Calculated properties

formula  symmetry  method  energy of formation [eV per atom]
CoGe2Ni3Si2  Pm, #6  PET-OMat-S (machine-learned potential)  -0.38
Bi2O10SbTa  P4mm, #99  PBEsol  -1.16